Calculated properties

Task: estimate the HSE06 result for As on O's site in ZrO2 in P42/nmc.
Answer: nearest-neighbor As-Zr distance (charge state -1) 2.45 Å and distance of the As atom from the lattice site, charge -1 0.39 Å